DFT results

* clean (110) surface of tungsten, reaction Ru(tmm)(CO)3 → Ru(tmm)(CO)2* + CO* (Ru(tmm)(CO)3 = tricarbonyl(trimethylenemethane)ruthenium) at a full inhibitor layer of pyridine (bound by pyridine → C5H4N* + ½ H2; 4.7 per nm²), less one molecule per cell,, cell footprint 1.48 nm², gas pressure set to 10 Pa: transition-state theory on rev-vdW-DF2//r2SCAN+rVV10 (remark: not checked against measurements; from a constrained structure, not a true saddle; with estimated vibrations) log10 of the forward rate constant from the adsorbed state (s⁻¹) at 250 °C -7.3
* clean (0001) surface of ruthenium, reaction [C4H9S]* + MoO2Cl2 → Cl* + [C4H9S]MoO2Cl* at a full inhibitor layer of butanethiol (bound by BuSH → C4H9S* + ½ H2; 5.7 per nm²), cell footprint 1.57 nm², gas pressure set to 10 Pa: transition-state theory on rev-vdW-DF2//r2SCAN+rVV10 (remark: not checked against measurements; from a constrained structure, not a true saddle; the top may be a constrained point on the way into the layer; with estimated vibrations) log10 of the forward rate constant from the adsorbed state (s⁻¹) at 400 °C -9.2
* methylated amorphous SiO2 (a model of SiOCH), with 2.8 Si-CH3 and 1.4 OH per nm², carrying the product of C-H* + RuO4 → C-(RuO4·H)*, reaction RuO2(OH)(μ-O)* + H2 → RuHO2(μ-O)* + H2O, cell footprint 1.45 nm², gas pressure set to 10 Pa: transition-state theory on optB88-vdW//r2SCAN+rVV10 (remark: not checked against measurements; one patch of a glass that a learned potential made; the slab may have a lower form; with estimated vibrations) log10 of the forward rate constant from the adsorbed state (s⁻¹) at 250 °C -2.5
* clean (0001) surface of cobalt, reaction [C5H7O2]* + MoO2Cl2 → Cl* + [C5H7O2]MoO2Cl* at a full inhibitor layer of acetylacetone (enol) (bound by Hacac → C5H7O2* + ½ H2; 2.7 per nm²), cell footprint 1.47 nm², gas pressure set to 10 Pa: transition-state theory on optB88-vdW//r2SCAN+rVV10 (remark: not checked against measurements; a structure isn't fully relaxed; from a constrained structure, not a true saddle; the adsorbed precursor is ionized, so this holds only at about one per cell; with estimated vibrations) log10 of the forward rate constant from the adsorbed state (s⁻¹) at 400 °C 9.0